Compound & Space group & System & Method & Remark & Result \\
\hline
oxidative addition reaction IrCl(CO)$_{2}$ + CH$_{3}$OH → IrH(CH$_{3}$O)Cl(CO)$_{2}$ in the gas phase & - & - & ωB97M-V//ωB97X-D3(BJ) & this method missed its lab check on activation energies & enthalpy barrier at 298 K with respect to the free reactants on the singlet potential energy surface 34.3 kJ/mol \\
hydroxylated wurtzite ZnO(10$\bar{1}$0) with 3.0 terminal OH, 3.0 bridging OH and 3.0 H$_{2}$O per nm² & - & reaction O-H* + ZnEt2 → O-ZnEt* + C2H6 (first ligand exchange), surface cell area 1.34 nm² & ωB97M-V//r2SCAN+rVV10 & r2SCAN+rVV10 missed its lab check on barriers & activation energy from the adsorbed state 0.61 eV; apparent barrier referenced to separated reactants -0.18 eV; reverse barrier from the adsorbed products 1.69 eV; energetic span δE, max(E$_{j}$ − E$_{i}$) with state j after state i, desorption included 0.61 eV \\
gaseous V(OH)3 & - & name: trihydroxovanadium & binary-encounter-Bethe (BEB) theory on G0W0 levels//ωB97X-D3(BJ) & not checked against measurements & total EI cross section (10 eV) 0.0798 Å²; total EI cross section (12 eV) 0.284 Å²; total EI cross section (15 eV) 1.42 Å²; total EI cross section (20 eV) 3.47 Å²; total EI cross section (30 eV) 6.40 Å²; total EI cross section (50 eV) 9.16 Å² \\
magnesium aluminate spinel & - & Nb substituting for Al (Nb$_{\mathrm{Al}}$) & G0W0 from r2SCAN + r2SCAN relaxation energies & less sure for a partly filled d or f shell; the host's gap may be too narrow; not converged with the cell's size; not checked against measurements & (+2/+1) CTL above the VBM 4.00 eV \\
single Re atom on freestanding 1H-MoTe$_{2}$ monolayer with one Te vacancy in the top Te layer & - & landing site when arriving from above & r2SCAN+rVV10 & - & atoms-in-molecules (AIM) charge on Re -0.14 e; Hirshfeld magnetic moment of Re 0.89 μ_B; net magnetic moment (spin) 1 μ_B; shortest Re–Mo interatomic distance 2.40 Å; shortest Re–Te interatomic distance 2.92 Å \\
amorphous In2O3 & - & In atom (with a share of the trapped electrons; neighbours O at 2.08, 2.20, 2.23 and 2.27 Å; nearest metal In at 3.09 Å; 1.98 Å from the defect) at an O vacancy (charge 0; the missing O was bonded to 4 In; nearest metals In at 1.7 Å, In at 2.0 Å, In at 2.3 Å, In at 2.7 Å and In at 3.4 Å) & HSE06 ΔSCF on r2SCAN geometries & not checked against measurements; a learned potential made the glass & In 3d chemical shift in binding energy, referenced to the average of all In sites in the defect-free film -0.16 eV \\
OsAl & Pm$\bar{3}$m & freestanding (110) thin film (t = 0.64 nm), 3 atomic layers thick, [1$\bar{1}$0] transport direction, T = 300 K & PBEsol + non-self-consistent spin-orbit coupling on rescaled r2SCAN geometries & not checked against measurements & width-normalised ballistic conductance for a chemical potential shift of -0.2 eV 7.28 G₀/nm; width-normalised ballistic conductance for a chemical potential shift of -0.1 eV 7.75 G₀/nm; width-normalised ballistic conductance for a chemical potential shift of +0.1 eV 7.04 G₀/nm; width-normalised ballistic conductance for a chemical potential shift of +0.2 eV 6.49 G₀/nm \\
O vacancy near the interface of amorphous SiO$_{2}$ on monolayer MoS$_{2}$ & - & 4.5 Å into the amorphous SiO2 from interface 1, total charge 0, reaction: Si-Si + H2O → Si-OH + H-Si & r2SCAN+rVV10 & one path at one site in one model; may include a change elsewhere in the stack; the reactants have a lower arrangement; not checked against measurements & relative energy of the initial state (zero: separated neutral site and H$_{2}$O gas molecule) -0.63 eV \\
hydroxylated monoclinic HfO$_{2}$($\bar{1}$11) with 2.3×10¹⁴ cm⁻² terminal and 2.3×10¹⁴ cm⁻² bridging OH groups & - & reaction O-H* + SiH2(NEt2)2 → O-SiH2(NEt2)* + HNEt2 (first ligand exchange), surface cell area 1.31 nm² & ωB97M-V//r2SCAN+rVV10 & r2SCAN+rVV10 missed its lab check on barriers; a barrierless path may exist; a higher saddle may lie on the way; a lower path may exist; the path ends above the lowest product, and the step's own rise may be far lower; the reference surface relaxed to a lower form & energetic span δE, max(E$_{j}$ − E$_{i}$) with state j after state i, desorption included 1.13 eV \\
bare Ir(111) & - & gain peak (mostly the C-C stretch of CH bonded to two C and Ru) in the infrared difference spectrum (after less before, reacting groups only, field normal to the surface, 20 cm-1 line width) of the step RuCp2 → Ru(C5H5)* + C5H5*, 1.0 nm² cell & r2SCAN+rVV10 & not checked against measurements; the product may have lower forms & increase in I$_{IR}$ per cell, reported as one line of the same peak amplitude 5.1 km/mol \\
gaseous W(CO)5(NCMe) & - & name: (acetonitrile)pentacarbonyltungsten & binary-encounter-Bethe (BEB) theory on G0W0 levels//ωB97X-D3(BJ) & not checked against measurements & total EI cross section (8 eV) 0.460 Å²; total EI cross section (10 eV) 1.85 Å²; total EI cross section (12 eV) 3.07 Å²; total EI cross section (15 eV) 4.92 Å²; total EI cross section (20 eV) 10.5 Å²; total EI cross section (30 eV) 19.1 Å² \\
bare GaN(10-10) & - & ordered monolayer of the carboxylic acid C7H5F9O2 (R-COOH → RCOO* + H*, R = 1H,1H,2H,2H-perfluorohexyl, H* on a surface anion) & optB88-vdW on rev-vdW-DF2 geometries & this kind of calculation missed its lab check & surface density that minimises the energy per adsorbed molecule (2.03, 2.43 and 3.04 compared) 2.03 molecules/nm² \\
amorphous indium-zinc oxide (1:5 In:Zn) & - & O atom (bonded to 4 Zn at 1.92 to 2.03 Å) (the lower in coupling of 2 such), melt-quench model no. 3, without defects & r2SCAN with semicore states & such values missed their lab check; a learned potential made the glass; the sign means little, as η is near 1 & electric quadrupole coupling constant C_Q of the O-17 nucleus -1.63 MHz \\
polar orthorhombic (Pca21) Hf0.5Zr0.5O2 with Ca on 6.25% of the cation sites and Ta on 12.5% of the cation sites & - & stress-free, one quasi-random Hf13Zr13Ta4Ca2O64 cell & PBEsol & not checked against measurements & bulk modulus K (VRH) 201 GPa; VRH shear modulus 101 GPa \\
hafnium nitride & Fm$\bar{3}$m & vacancy-mediated Zr diffusion, Hf-site species + V_Hf pair, chemical-potential range cut off by elemental precipitation or spontaneous vacancies, stability against other compounds not imposed & optB86b-vdW on r2SCAN geometries & the same calculation in r2SCAN missed its lab check; diffusion in real samples may be far faster & activation energy of diffusion with equilibrium vacancies, Hf-rich 6.43 eV; activation energy of diffusion with equilibrium vacancies, N-rich 4.78 eV \\
ZrO$_{2}$ with the monoclinic P21/c structure, Ga acceptors on 12.5% of the cation sublattice, O-site vacancies (3.12%) providing charge compensation & - & on a (001) polar-phase template at 0% epitaxial strain, in its own energetically favored orientation, one Zr$_{28}$Ga$_{4}$O$_{62}$ quasirandom configuration & r2SCAN & not checked against measurements; the polar phase is strongly distorted & relative energy (polar Pca2_1 film = 0) -14.8 meV per formula unit \\